First-principles data

Crystal, System, Method, Remark, "ΔG_rxn (25 °C, each gas at 1 bar) [eV]", "ΔG_rxn (400 °C, each gas at 1 bar) [eV]", "ΔG_rxn (900 °C, each gas at 1 bar) [eV]"
Al2O3 (amorphous), "reaction Al-O + HCl → Al-Cl + H-O of one molecule with one Al-O bond, breaking one 1.76 Å bond picked to give a low-energy product, where the target Al has 4 bonds to O and the outgoing O has 3 to Al, the breaking one meeting the others at 97° and 128°", r²SCAN+rVV10, this method missed its lab check on reaction energies; a learned potential made the glass; other bonds change too; the search is unsure in glasses with a metal; the molecule splits at another bond first; the attacked bond doesn't fully break, 0.09, 0.66, 1.39
a-SiBCN containing 8 at.% H (Si28B24N54C8H10 cell), "reaction Si-N + NH3 → Si-NH2 + H-N of one molecule with one Si-N bond, one bond chosen as representative, 1.75 Å long, coordination 4 N at the attacked Si and 3 Si at the leaving N, angles to the bond at that N 99° and 125°", r²SCAN+rVV10, this method missed its lab check on reaction energies; the glass is a bond-switching model; this glass's gap and easiest reactions may be those of defects; the attacked bond doesn't fully break; the search may have missed a lower form, 4.33, 4.97, 5.79
a-SiOCN containing 11 at.% H (Si40O40N18C10H14 cell), "reaction Si-C + HF → Si-F + H-C of one molecule with one Si-C bond, at one 1.84 Å bond picked for a low transition state, with the attacked Si bonded to 2 O, 1 N and 1 C, and the leaving C to 4 Si at angles of 96°, 103° and 119° to the bond", r²SCAN+rVV10, this method missed its lab check on reaction energies; the glass is a bond-switching model, -0.83, -0.24, 0.54
amorphous hydrogenated silicon carbonitride (a-SiCN:H) containing 21 at.% hydrogen (Si46N32C26H28 model), "reaction Si-N + HF → Si-F + H-N of one molecule with one Si-N bond, one bond picked for low TS energy, r = 1.77 Å, attacked Si coordination: 1 H + 3 N, leaving N coordination: 3 Si (113°, 116° to the bond)", r²SCAN+rVV10, this method missed its lab check on reaction energies; the glass is a bond-switching model; this glass's gap and easiest reactions may be those of defects, -0.85, -0.26, 0.49